[PBEsol+DMFT] Mn3N2 (I4/mmm), [001] axis strained uniaxially by +1.5% (remark: not the ground state): largest lasting magnetic moment of any d shell in the paramagnetic regime = 3.806 Bohr magnetons, largest unscreened (instantaneous) d-shell local moment = 3.963 Bohr magnetons
[PBEsol+DMFT] Al2MnGe (Cmcm), -1.5% (010) biaxial strain: largest lasting magnetic moment of any d shell in the paramagnetic regime = 0.705 Bohr magnetons, largest unscreened (instantaneous) d-shell local moment = 1.970 Bohr magnetons, quasiparticle mass renormalization = 2.012
[PBEsol+DMFT] CoPt2Cu3 (Pmmm), +1% biaxial strain in the (001) plane: largest lasting magnetic moment of any d shell in the paramagnetic regime = 1.413 Bohr magnetons, largest unscreened (instantaneous) d-shell local moment = 1.823 Bohr magnetons, quasiparticle mass renormalization = 2.523
[PBEsol+DMFT] CoFeSi (Pnma), P = 2.5 GPa: largest lasting magnetic moment of any d shell in the paramagnetic regime = 0.613 Bohr magnetons, largest unscreened (instantaneous) d-shell local moment = 1.790 Bohr magnetons, quasiparticle mass renormalization = 1.645
[PBEsol+DMFT] beta-Cr2N (P-31m), -0.8% uniaxial strain along [0001]: largest lasting magnetic moment of any d shell in the paramagnetic regime = 0.485 Bohr magnetons, largest unscreened (instantaneous) d-shell local moment = 2.073 Bohr magnetons, quasiparticle mass renormalization = 1.569
[PBEsol+DMFT] SnNiCu2 (P4/mmm), [110] axis strained uniaxially by -1.5%: largest lasting magnetic moment of any d shell in the paramagnetic regime = 0.050 Bohr magnetons, largest unscreened (instantaneous) d-shell local moment = 0.934 Bohr magnetons, quasiparticle mass renormalization = 1.161
[PBEsol+DMFT] Al6Ir3Co3Ta4 (Fmm2), Fmm2 ordered phase, 50% dissimilar pairs: largest lasting magnetic moment of any d shell in the paramagnetic regime = 0.514 Bohr magnetons, largest unscreened (instantaneous) d-shell local moment = 1.535 Bohr magnetons, quasiparticle mass renormalization = 1.366
[PBEsol+DMFT] Ni4PtCo (C2/m): largest lasting magnetic moment of any d shell in the paramagnetic regime = 1.375 Bohr magnetons, largest unscreened (instantaneous) d-shell local moment = 1.794 Bohr magnetons, quasiparticle mass renormalization = 2.560
[PBEsol+DMFT] PdInSb4 (P4/mmm): largest lasting magnetic moment of any d shell in the paramagnetic regime = 0.020 Bohr magnetons, largest unscreened (instantaneous) d-shell local moment = 0.727 Bohr magnetons, quasiparticle mass renormalization = 1.005
[PBEsol+DMFT] Ni4RhFe (Amm2), biaxially strained by +2% in the (001) plane, cell otherwise fixed: largest lasting magnetic moment of any d shell in the paramagnetic regime = 2.658 Bohr magnetons, largest unscreened (instantaneous) d-shell local moment = 2.855 Bohr magnetons
[PBEsol+DMFT] ordered FeAl1.5Ga0.5 (C2): largest lasting magnetic moment of any d shell in the paramagnetic regime = 0.060 Bohr magnetons, largest unscreened (instantaneous) d-shell local moment = 1.690 Bohr magnetons
[PBEsol+DMFT] Cr2LaSi2 (I4/mmm), under uniaxial strain of +1.6% in the [110] direction, other dimensions fixed: largest lasting magnetic moment of any d shell in the paramagnetic regime = 2.586 Bohr magnetons, largest unscreened (instantaneous) d-shell local moment = 3.128 Bohr magnetons